According to RPBE//r2SCAN+rVV10, the ligand transfer F* + HI → I* + HF, which hands I to a top Ga atom (originally bonded to 3 F and 2 O) on fluorinated β-Ga2O3(010), with 11.6 F per nm² (1.37 nm² cell) (remark: not checked against measurements; the ligand ends on another atom; the surface is metastable, as it has a lower form) has a reaction energy from the separated reactants to the separated products of -0.36 eV and a product desorption energy of 0.10 eV. According to r²SCAN, a Zn atom (bonded to 4 O; to 5 O without the defect; 3.42 Å from the defect) at interstitial H (charge -1; as a hydroxyl; nearest metals Zn at 2.5 Å, In at 2.8 Å, In at 2.8 Å, Ga at 3.0 Å and Ga at 3.1 Å) in amorphous oxide with a metal composition of In:Ga:Zn = 4:1:1 (remark: not checked against measurements; a learned potential made the glass; it may ionize in a larger cell; metals trap two of the electrons, and in HSE06 such forms are almost never as stable as charge +1; without the cell's charged background, about 0.2 eV higher per unit of positive charge; with the core hole its sign may differ) has an initial-state zinc 1s core-electron binding energy minus its mean value in the film without defects of 0.06 eV and an initial-state contribution to the Zn 1s binding energy shift, referenced to the same atom with no defect present of 0.13 eV. At the r²SCAN level, rock salt Al0.75Sc0.25N with Mg on 2.08% of the cation sites and O on 2.08% of the anion sites (stress-free, one quasi-random Al35Sc12MgN47O cell) (remark: the same calculation in r2SCAN+rVV10 missed its lab check) shows an energy above the wurtzite phase of 192.5 meV per formula unit. According to r2SCAN-D4//PBE0-D3(BJ), the gas-phase reaction CoCl2(OMe2) → CoCl2 + Me2O (remark: this method missed its lab check) has a bond-breaking enthalpy at 298 K of 73.9 kJ/mol. At the PBE0-D3(BJ) on r2SCAN+rVV10 geometries level, the reaction Si-O + H2O → Si-OH + H-O of one molecule with one Si-O bond in fluorosilicate glass (SiOF) with 7% F (modelled as Si36F8O68) (at one 1.62 Å bond picked as typical, with the attacked Si bonded to 4 O, and the leaving O to 2 Si at an angle of 135° to the bond) (remark: not checked against measurements; the glass is a bond-switching model) shows an energy of the pre-reaction complex relative to the gas-phase molecule and the bare glass of -0.39 eV. According to r2SCAN molecular dynamics, one impact of a neutral 5 eV H atom on amorphous SiO2 with 1.4 free OH per nm² (incident along the normal, aimed at a point 0.1 Å from the highest Si atom, on a line that passes 1.28 Å from O at the top and 1.96 Å from H 0.1 Å above the top, slab at 0 K, depths below the host's highest atom, negative above it) (remark: one trajectory, not a mean; a learned potential made the glass) has a net potential-energy increase ΔE$_{p}$ after 13 fs of 0.53 eV, a net potential-energy increase ΔE$_{p}$ after 15.2 fs of 0.32 eV, a net potential-energy increase ΔE$_{p}$ after 17.3 fs of 0.36 eV and a net potential-energy increase ΔE$_{p}$ after 57.9 fs of 0.32 eV. At the transition-state theory on r2SCAN-D4//PBE0-D3(BJ) level, the gas-phase reaction Zn(OMe)2 + H2O → Zn(OH)(OMe) + MeOH (remark: not checked against measurements; the saddle lies below the separated products; the reactants first form a complex; the barrier from the reactants' complex may be much higher) shows a log10 of the pseudo-first-order rate constant in s⁻¹ at 100 Pa of co-reactant and 200 °C of 5.7, a log10 of the pseudo-first-order rate constant in s⁻¹ at 100 Pa of co-reactant and 300 °C of 5.1 and a log10 of the pseudo-first-order rate constant in s⁻¹ at 100 Pa of co-reactant and 400 °C of 4.8. At the r²SCAN level, a Zn atom (bonded to 4 O at 1.93 to 2.07 Å) in low-density non-crystalline InGaZnO$_{4}$ (mass density 5.24 g/cm³) (no defects, quench #3) (remark: such values missed their lab check; a learned potential made the glass) shows a ⁶⁷Zn NQCC (C_Q) of 19.5 MHz and an electric-field-gradient (EFG) asymmetry η of 0.80. At the r2SCAN-D4//PBE0-D3(BJ) level, the gas-phase reaction Nb(NtBu)(NEt2)3 + H2O → Nb(NtBu)(NEt2)2(OH) + HNEt2 (remark: not checked against measurements) shows an enthalpy of reaction at 298 K of -53.8 kJ/mol. According to r2SCAN-D4//PBE0-D3(BJ), the gas-phase reaction Ti(NEt2)4 + H2 → TiH(NEt2)3 + HNEt2 (remark: not checked against measurements) has a one-step activation enthalpy at 298 K relative to the separated reactants of 103.2 kJ/mol. At the HSE06 on r2SCAN geometries level, an In atom (bonded to 6 O; to 5 O without the defect; 2.41 Å from the defect) at interstitial H (charge +1; as a hydroxyl; nearest metals In at 2.4 Å, In at 2.6 Å, Ga at 2.7 Å, In at 3.1 Å and In at 3.3 Å) in amorphous oxide with a metal composition of In:Ga:Zn = 2:2:1 (remark: such values missed their lab check, which had only other elements; a learned potential made the glass; includes a lasting rearrangement of the glass) shows a ¹¹⁵In quadrupole coupling C_Q (eQV_zz/h) of -129 MHz. At the HSE06 on r2SCAN geometries level, an O atom (bonded to 2 In and 2 Zn; 3.32 Å from the defect) at interstitial H (charge -1; as a hydroxyl; nearest metals Zn at 2.4 Å, Zn at 2.4 Å, Zn at 2.5 Å, In at 2.7 Å and In at 3.0 Å) in indium zinc oxide (amorphous, 1 In per 1 Zn) (remark: such values missed their lab check; a learned potential made the glass; it may ionize in a larger cell; metals trap two of the electrons, and in HSE06 such forms are almost never as stable as charge +1) shows a ¹⁷O QCC (C_Q) of 3.25 MHz. At the rev-vdW-DF2 level, MoF$_{6}$(ads) on β-Mo$_{2}$N(001) (Mo/N-term.) shows a nearest-neighbor distance from adsorbate Mo to surface Mo of 3.30 Å, a minimum adsorbate–surface F–Mo distance of 2.07 Å and a d$_{max}$(Mo-F) within the adsorbate of 2.08 Å. According to transition-state theory on r2SCAN+rVV10, the reaction HfCl4 → HfCl4* (between the inhibitors) at a full inhibitor layer of butyl(dimethylamino)dimethylsilane (bound by SiMe2(nBu)(NMe2) → SiC8H20N* + ½ H2; 2.0 per nm²), less one molecule per cell, on bare (110) face of tungsten (lateral cell area 1.48 nm², under 10 Pa of gas) (remark: not checked against measurements; from a constrained structure, not a true saddle; the top may be a constrained point on the way into the layer; with estimated vibrations) has a log₁₀ of the net reaction rate per surface site (s⁻¹) at 150 °C, side reactions ignored of 4.0, a log₁₀ of the net reaction rate per surface site (s⁻¹) at 250 °C, side reactions ignored of 3.4 and a log₁₀ of the net reaction rate per surface site (s⁻¹) at 350 °C, side reactions ignored of 2.9. According to r2SCAN+rVV10//rev-vdW-DF2, the surface reaction CH$_{3}$O_ads → CH$_{3}$_ads + O_ads on single-crystal Co(0001) (remark: the same calculation in rev-vdW-DF2 missed its lab check) has an activation energy from the adsorbed reactant of 1.57 eV. According to RPBE//rev-vdW-DF2, AlH(Me-amd)* decomposition to AlH* and Me-amd* over Al/Sc-terminated Al$_{3}$Sc(111) (Me-amd: N,N'-dimethylacetamidinate) (remark: this method puts whole depositions too far uphill) has a surface reaction energy ΔE, each adsorbate in its own cell of 1.00 eV. According to r2SCAN+rVV10, In-doped layered hexagonal AlN (33.3% of cation sites, layers held flat) (-1% biaxial strain relative to the wurtzite phase's (0001) plane, one Al$_{32}$In$_{16}$N$_{48}$ SQS cell) (remark: not checked against measurements) has an energy relative to the wurtzite film of 590.7 meV per formula unit. According to r²SCAN, a Ga atom (bonded to 4 O; 3.27 Å from the defect) at interstitial H (charge -1; as H on metal; nearest metals Zn at 1.6 Å, Ga at 2.4 Å, Zn at 2.8 Å, Zn at 2.9 Å and Zn at 3.0 Å) in amorphous oxide with a metal composition of In:Ga:Zn = 1:3:6 (remark: such values missed their lab check; a learned potential made the glass; usually not the lowest form at this charge) has a ⁷¹Ga C_Q of 15.1 MHz and an electric-field-gradient (EFG) asymmetry η of 0.77. According to a collision-limit estimate on CCSD(T)//PBE0-D3(BJ), the gas-phase reaction [BH2F]2 → 2 BH2F (remark: not checked against measurements) has a log10(k∞,max/s⁻¹) at 200 °C of 12.3. According to ωB97X-D3(BJ), gaseous ZnEt⁻ (singlet, anion of: ethylzinc) has a distance between the central Zn atom and a coordinating C atom of 2.156 Å. At the RPBE on rescaled rev-vdW-DF2 geometries level, Cu in place of one Pt atom in the top plane of the Pt(111) surface (remark: the same calculation in rev-vdW-DF2 missed its lab check on pure metals) shows an E$_{f}$(Cu_Pt) with respect to solid Cu and Pt of -0.16 eV and a segregation energy relative to the equivalent site 4.6 Å below the surface (negative if this site is favored) of 0.37 eV. At the r2SCAN+rVV10 level, HCl/GaN(10$\bar{1}$0) (9.1 molecules nm⁻² adsorbed on the clean surface) (periodic surface cell, 0.99 nm² in area) (remark: a rebuilt layer, which a real surface needn't reach; from a provisional projection) shows a mean Cl-Ga ICOHP for added chlorine bonded to 1 Ga of -7.13 eV and a ⟨ICOBI⟩(Cl–Ga), added Cl, CN_Ga = 1 of 0.91. At the B2GP-PLYP-D3(BJ)//ωB97X-D3(BJ) level, the gas-phase dissociative electron attachment e⁻ + GaMe(OSiH3) → GaMe + SiH3O⁻ (remark: not checked against measurements) shows a reaction threshold energy from thermochemistry at 0 K of 0.07 eV. According to RPBE//rev-vdW-DF2, the step in which adsorbed CCHCHCHC and adsorbed O react to give adsorbed CCHCHCC and adsorbed OH on Rh(211) (remark: not checked against measurements) has a surface reaction energy ΔE, each adsorbate in its own cell of 0.37 eV.